AlB3N4 [P-4m2], +3.6% equibiaxial strain in (001); DFT (PBEsol); volume 7.3 Å³ per atom
Al5P2As2Sb [R3m]; r²SCAN+SOC; mean electron mass 0.33 electron masses
SrRuO4F [C2/m]; SevenNet-l3i5 (machine-learned potential); volume 20.7 Å³ per atom
PtAu3 [C2/m], -1.2% equibiaxial strain in (001); SevenNet-l3i5 (machine-learned potential); volume 17.3 Å³ per atom
CsRbGeCl4 [I4mm], +1% uniaxial strain along [110]; HSE06 hybrid DFT; mean transverse strain -0.320 %
W3Al4 [I4/mmm], on the lattice of W3Si4; SevenNet-0 (machine-learned potential) (remark: without LO-TO splitting); top optical phonon 379 cm⁻¹
Mn4Al3Si [P4/mmm], +1.5% equibiaxial strain in (001); MACE-MPA-0 (machine-learned potential); volume 12.7 Å³ per atom
NaLuRuH6 [F-43m]; DFT (PBEsol); volume 8.9 Å³ per atom
FrK3F4 [Cmmm]; HISS+SOC (remark: doubtful); hole mass (harmonic mean over directions) 2.810 m_e
NbB4 [Immm]; MS-PBEl; volume 9.1 Å³ per atom
K2Mg2PAs [P4mm]; mBEEF (remark: doubtful); hole mass (harmonic mean over directions) 0.784 m_e
Ag2TaAsO6 [P-1]; r2SCAN meta-GGA; mean electron mass 0.58 electron masses
BeTe [P42/mnm]; RS-DDH; calculated band gap 2.80 eV [measured: BeTe (F-43m): band gap = 2.8 eV]
Ca4NSbTe [Cmcm]; PET-OMat-S (machine-learned potential); shear modulus (Hill average) 30.73 GPa; Young's modulus (Hill average) 75.22 GPa; Poisson's ratio (Hill average) 0.224; longitudinal speed of sound in a polycrystal 4.765 km/s; transverse speed of sound in a polycrystal 2.843 km/s; elastic Debye temperature 314.5 K
ReCrB2 [Amm2]; HSE06 hybrid DFT; bulk modulus 362 GPa
KAg4NBr2 [R-3m]; HSE06 hybrid DFT (remark: doubtful: it includes the strain energy of another functional's geometry); energy of formation -0.04 eV per atom